Computed values

| crystal | space group | system | functional | remark | result | measured |
|---|---|---|---|---|---|---|
| TaWMoP3 | P-6m2 | P-6m2-ordered, unlike-pair fraction 14% | SevenNet-l3i5 (machine-learned potential) | - | volume 15.1 Å³/atom | - |
| Ru2AsTe | Pmm2 | - | DFT (PBEsol) | - | density of states within about 0.2 eV of the Fermi level 0.493 states/eV per atom; mean Fermi velocity 3.697 10⁵ m/s | - |
| K5Cd2As3 | I4/mmm | - | HSE06 hybrid DFT | - | theoretical smallest direct gap 0.196 eV | - |
| ordered W0.5Mo0.5S2 | - | 2D sheet, -1% in-plane uniaxial strain perpendicular to the shortest lattice vector | DFT (PBE) | - | electron affinity 4.12 eV | - |
| Ba3Ti2ZrO9 | Cmmm | -0.8% (001) biaxial strain | revTPSS | doubtful | hole mass (harmonic mean over directions) 1.242 m_e | - |
| Fe6CoPt | P4/mmm | -3% uniaxial strain along [110] | DFT (PBE) | - | theoretical band gap 0.00 eV | - |
| SrCaHfNbO6 | I-4 | - | DFT (PBE) | - | density of states within about 0.2 eV of the Fermi level 0.279 states/eV per atom | - |
| Rb4CdAsP | R3m | - | DFT (PBEsol) | - | lowest optical phonon at the zone centre (negative if imaginary) 34.56 cm⁻¹ | - |
| AlB5N6 | P-6m2 | - | PBE+D3(BJ) | - | volume 10.2 Å³/atom | - |
| BaZrO2 | R3m | under uniaxial strain of -3% in the [0001] direction, other dimensions fixed | DFT (PBE) | doubtful | density of states within about 0.2 eV of the Fermi level 0.310 states/eV per atom | - |
| diopside (calcium magnesium metasilicate) | C2/c | - | PBEsol+D3(BJ) | doubtful: it includes the strain energy of another functional's geometry | formation energy -3.02 eV/atom | formation enthalpy -3206.2 kJ/mol (diopside, 298 K) |
| CoTiF6 | Fm-3m | - | DFT-LDA | not the ground state | theoretical band gap 0.00 eV | - |
| ordered In0.5Ga0.5As | P3m1 | - | PET-OMAD-S (machine-learned potential) | - | lowest optical phonon at the zone centre (negative if imaginary) 35.06 cm⁻¹ | - |
| CdSb4 | P21/c | - | DFT (PBEsol) | - | density of states within about 0.4 eV of the Fermi level 0.222 states/eV per atom | - |
| Ga6P2As3Sb | Cm | +4.5% shear strain between [100] and [010] | PBE0@PBE | doubtful: a single step from semilocal orbitals may not be sound here | theoretical smallest direct gap 1.336 eV | - |
| Bi3Se4 | R-3m | under uniaxial strain of +1.6% in the [1-100] direction, other dimensions fixed | r2SCAN+rVV10 | doubtful | energy relative to the unstrained cell 1.243 meV/atom | - |